| formula | functional | remark | result |
|---|---|---|---|
| P21/c HfO2(111) on Pmn21 AgCu2PS4(010) | r²SCAN+rVV10 with HSE06 band edges | - | band offset VBM(HfO2) − VBM(AgCu2PS4) -2.34 eV; band offset CBM(HfO2) − CBM(AgCu2PS4) 0.826 eV |
| ZnAl2Se4 (100) [I-4]/GaAs (100) [F-43m] heterojunction | r²SCAN+rVV10 with HSE06 band edges | - | band offset VBM(ZnAl2Se4) − VBM(GaAs) -1.63 eV; band offset CBM(ZnAl2Se4) − CBM(GaAs) 0.297 eV |
| Zn2V2O7 (110) [C2/m]/Al5C3N (0001) [P6_3/mmc] heterojunction | r²SCAN+rVV10 with HSE06 band edges | - | band offset VBM(Zn2V2O7) − VBM(Al5C3N) -2.59 eV; band offset CBM(Zn2V2O7) − CBM(Al5C3N) -1.44 eV |
| SnF3 (110) [Fm-3m]/TbNiSb (110) [F-43m] heterojunction, fit 2 | r²SCAN+rVV10 with HSE06 band edges | 4f levels left out | band offset VBM(SnF3) − VBM(TbNiSb) -2.25 eV; band offset CBM(SnF3) − CBM(TbNiSb) 1.27 eV |
| ThO2 (111) [Fm-3m]/CaF2 (111) [Fm-3m] heterojunction | r²SCAN+rVV10 with HSE06 band edges | - | band offset VBM(ThO2) − VBM(CaF2) 2.60 eV; band offset CBM(ThO2) − CBM(CaF2) -0.861 eV |
| R-3c Cr2O3(0001) on R-3c AlF3(0001), fit 2 | r²SCAN+rVV10 with HSE06 band edges | - | band offset VBM(Cr2O3) − VBM(AlF3) 5.06 eV; band offset CBM(Cr2O3) − CBM(AlF3) -1.14 eV |
| NaCl (110) [Fm-3m]/RbLaO2 (10-14) [R-3m] heterojunction | r²SCAN+rVV10 with HSE06 band edges | - | band offset VBM(NaCl) − VBM(RbLaO2) -1.94 eV; band offset CBM(NaCl) − CBM(RbLaO2) -0.000332 eV |
| RbTbSe2 (0001) [R-3m]/MgTi2O5 (001) [Cmcm] heterojunction | r²SCAN+rVV10 with HSE06 band edges | 4f levels left out | band offset VBM(RbTbSe2) − VBM(MgTi2O5) 2.70 eV; band offset CBM(RbTbSe2) − CBM(MgTi2O5) 0.785 eV |